Computed values

Compound & Symmetry & Theory & Remark & Energy of formation [eV/atom] \\
\hline
CaAl2Ge2O8 & P-3, trigonal & HSE06 & doubtful: it includes the strain energy of another functional's geometry & -2.6 \\